{"formula": "CoTiVO4", "sg": "Cm", "xc": "r2SCAN", "mean distance from the Co site to its 3 nearest neighbours [Å]": 1.988}